First-principles data

Task: estimate the PBEsol result for trigonal Ba-Sc-Mg-In compound BaScMg<sub>2</sub>In<sub>2</sub> in P-3m1.
Answer: volume 28.0 Å³/atom